DFT results

rhombohedral CdHg₂Zn₂S₅ (space group R3m) / HISS+SOC / computed minimum direct energy gap 1.941 eV / hole effective mass mh* harmonically averaged over directions 0.373 m_0
tetragonal ScAlN₂ (space group P4/mmm), at 1.5 gigapascals / SCAN / mean atomic volume 10.0 Å3/atom
tetragonal VAgSi₂ (space group P4/mmm) / HISS+SOC / DOS within ~0.2 eV of EF 0.308 states/eV per atom
monoclinic Li₂ThSnSe₄ (space group P2/m), -1% (001) biaxial strain / DD-r²SCANH / computed minimum direct energy gap 1.737 eV
Fe6SnGe (space group P4/mmm) / PET-OMat-S (machine-learned potential) / C44 94.62 GPa / VRH Poisson's ratio 0.278 / vL (polycrystal) 4.786 km/s / transverse sound velocity vt of the polycrystalline aggregate 2.653 km/s / Debye temperature derived from elastic moduli 375.7 K
HfCo4Pt (space group F-43m) / HSE06 / DOS within ~0.2 eV of EF 0.533 states/eV per atom / spin polarisation of the electronic states near the Fermi level -17.41 % / maximum atom-resolved spin moment 1.968 μB
orthorhombic V₅Cr (space group Cmmm) / r2SCAN / a-axis length 4.095 Å / b-axis length 12.81 Å / c-axis lattice parameter 2.950 Å / crystallographic density Dx 6.583 g/cm³ / avg. NN distance rNN 2.525 Å / average nearest-neighbor distance around Cr (CN = 8) 2.525 Å
orthorhombic CaIn₂O₄ (space group Cmcm) / PBEsol / total (electronic + ionic) dielectric constant 21.8
trigonal InMnGaF₆ (space group P312) / PBEsol / CBM effective mass 0.51 m_0
monoclinic Rb₂MgZnSTe₂ (space group Cm) / PBEsol / wavenumber of the lowest-lying optical phonon at the Brillouin zone centre (negative if imaginary) 49.03 cm^-1 / average ε∞ 5.125 / directionally averaged long-wavelength refractive index 2.264
Sr2Ca2SbBiO (space group I4mm), -2% uniaxial strain along [001] / r2SCAN / mean atomic volume 27.9 Å3/atom
LiC2O2 (space group C2/m) / HISS (remark: without LO-TO splitting) / highest phonon wavenumber at q = 0 (without LO–TO splitting) 1961 cm^-1
Pt5In (space group P-62m), -1.6% biaxial strain in the (0001) plane / HSE06 / mean atomic volume 15.6 Å3/atom
monoclinic BaCu₂SiTe₃Se (space group Cm) / r2SCAN / E_f -0.61 eV per atom
triclinic AuCuInGaTeSe₃ (space group P1) / PBEsol / E_f -0.31 eV per atom
triclinic MgBi₄O₈ (space group P-1) / PBEsol (remark: without LO-TO splitting) / highest phonon wavenumber at q = 0 (without LO–TO splitting) 526 cm^-1